First-principles data

We ran PBE on the (100) surface of Ni2Cu in I4/mmm (3.7 Å film) (remark: doubtful: it includes the strain energy of another functional's geometry) and found that its surface energy is 2.47 J/m2.
We ran SevenNet-l3i5 (machine-learned potential) on the (110) facet of AlPdHf in F4̄3m, #216 (10.9 Å film) and found that its surface energy is 1.41 J/m2.
We ran SCAN on the (110) facet of chalcopyrite GaCuSe₂ in I4̄2d, #122 (11.9 Å film) (remark: doubtful: it includes the strain energy of another functional's geometry) and found that its surface energy is 0.43 J/m2.
When the (0001) facet of alpha-Zr in P6₃/mmc, #194 (7.8 Å film) is calculated with PET-OMat-S (machine-learned potential), the surface energy is 1.90 J/m2. Measurements on Zr (α (hcp), P63/mmc) find a mean surface energy of 1.9 J/m².
When the (001) facet of MgO in Fm3̄m, #225 (12.6 Å film) is calculated with MACE-MPA-0 (machine-learned potential), the surface energy is 0.70 J/m2. Experimentally, it has a surface energy of 1.2 J/m² (rock-salt, (001) face).
When the (110) facet of sphalerite-type CdTe (6.9 Å film) is calculated with CHGNet 0.3.0 (machine-learned potential), the surface energy is 0.07 J/m2.
When the (001) facet of rutile HfO₂ in P4₂/mnm, #136 (8.0 Å film) is calculated with LDA, the surface energy is 2.41 J/m2.
We ran r2SCAN+D3(BJ) on the (100) facet of Al₂GaSb₂As in Imm2, #44 (10.7 Å film) (remark: doubtful: it includes the strain energy of another functional's geometry) and found that its surface energy is 0.76 J/m2.
When the (010) facet of SnPdCu₂ in P2₁/m, #11 (4.4 Å film) is calculated with r2SCAN, the surface energy is 1.02 J/m2.
When the (112̄0) facet of AlIn₂PSb₂ in P3m1, #156 (4.4 Å film) is calculated with PBEsol, the surface energy is 0.35 J/m2.
When the (110) facet of AgI in Fm3̄m, #225 (8.5 Å film) is calculated with PBEsol, the surface energy is 0.27 J/m2.
We ran PBE on the (100) facet of SnCu₂MgSe₄ in C2/m, #12 (6.3 Å film) and found that its surface energy is 0.28 J/m2.
We ran AM05 on the (100) facet of Cd₃SeTe₂ in I4̄m2, #119 (4.5 Å film) (remark: doubtful: it includes the strain energy of another functional's geometry) and found that its surface energy is 0.23 J/m2.
When the (110) facet of Ga₂RuLi in Fm3̄m, #225 (6.4 Å film) is calculated with r2SCAN (remark: doubtful: it includes the strain energy of another functional's geometry), the surface energy is 1.16 J/m2.
When the (010) facet of ordered Cd₀.₅Zn₀.₅Se in Cm, #8 (6.2 Å film) is calculated with PBE (remark: doubtful: it includes the strain energy of another functional's geometry), the surface energy is 0.24 J/m2.
We ran LDA on the (10-10) surface of TiMoN2 in P-3m1 (9.8 Å film) (remark: doubtful: it includes the strain energy of another functional's geometry) and found that its surface energy is 2.48 J/m2.
When the (100) facet of ordered MoAs₀.₅P₀.₅ in Pmn2₁, #31 (6.6 Å film) is calculated with MACE-MPA-0 (machine-learned potential), the surface energy is 1.72 J/m2.
When the (110) facet of PbAg in Pm3̄m, #221 (15.5 Å film) is calculated with EAM (force field), the surface energy is 0.52 J/m2.
We ran rev-vdW-DF2 on the (10-10) surface of CSi2 in P-3m1 (8.3 Å film) (remark: doubtful: it includes the strain energy of another functional's geometry) and found that its surface energy is 1.40 J/m2.
When the (010) facet of ordered Ge₀.₅Si₀.₅O₂ in Cmmm, #65 (9.2 Å film) is calculated with PET-OMAD-S (machine-learned potential), the surface energy is 1.20 J/m2.
We ran MACE-MPA-0 (machine-learned potential) on the (100) facet of SnHfSr₂O₆ in I4/m, #87 (5.7 Å film) and found that its surface energy is 1.03 J/m2.
When the (100) facet of C54 TiSi₂ (4.8 Å film) is calculated with PET-OMat-S (machine-learned potential), the surface energy is 1.93 J/m2.
When the (001) surface of PtCu2 in I4/mmm (19.6 Å film) is calculated with MEAM (force field), the surface energy is 1.18 J/m2.
When the (110) facet of CoVSi in F4̄3m, #216 (5.7 Å film) is calculated with PET-OMat-S (machine-learned potential), the surface energy is 2.51 J/m2.
When the (101̄0) facet of β-Nb₂N in P3̄1m, #162 (18.2 Å film) is calculated with PET-OMAD-S (machine-learned potential), the surface energy is 2.61 J/m2.
We ran PET-OMat-S (machine-learned potential) on the (110) facet of ZrHf₂CN₂ in I4mm, #107 (6.8 Å film) and found that its surface energy is 1.34 J/m2.
We ran PBEsol on the (110) surface of Au2AgSn in Cmcm (10.2 Å film) and found that its surface energy is 0.88 J/m2.
When the (112̄0) facet of NiCo in R3̄m, #166 (4.9 Å film) is calculated with PBEsol, the surface energy is 2.80 J/m2.
We ran LDA on the (010) facet of NiFeB₂ in P2₁/m, #11 (6.0 Å film) (remark: doubtful: it includes the strain energy of another functional's geometry) and found that its surface energy is 3.56 J/m2.
We ran PBEsol on the (101̄0) facet of Ru₂B₃ in P6₃/mmc, #194 (10.0 Å film) and found that its surface energy is 2.83 J/m2.
When the (11-20) surface of HfWN2 in P-6m2 (8.8 Å film) is calculated with PBE, the surface energy is 2.30 J/m2.
When the (010) facet of ordered W₀.₅Mo₀.₅ in Cmmm, #65 (4.5 Å film) is calculated with PET-OMAD-S (machine-learned potential), the surface energy is 3.12 J/m2.